Computed values

Compound & Case & Method & Remark & ⁶⁷Zn quadrupolar coupling constant C_Q [MHz] & Electric field gradient asymmetry parameter \\
\hline
amorphous In-Zn oxide (In:Zn = 1:2) & Zn atom (neighbours O at 1.93, 1.97, 1.98 and 2.13 Å; nearest metal Zn at 2.78 Å; 2.7 Å from the defect) at interstitial H (charge +1; as a hydroxyl; nearest metals Zn at 2.5 Å, Zn at 2.5 Å, Zn at 2.7 Å, Zn at 2.7 Å and In at 2.8 Å) & HSE06 on r2SCAN geometries & such values missed their lab check; a learned potential made the glass & 23.2 & 0.66 \\